* zinc-blende BeSe in F-43m: diffusion Monte Carlo on cohesion (with LDA's fixed nodes) cohesive energy E_coh from diffusion quantum Monte Carlo 3.95 eV atom⁻¹; vs measured: cohesive energy 725 kJ/mol (heats of formation)